First-principles data

When BaW2P2 [Amm2] is calculated with PBE, the net magnetization is 0.00 μ_B/atom.
We ran r2SCAN on Cs3Bi [Fm-3m] and found that its net magnetization is 0.00 μ_B/atom.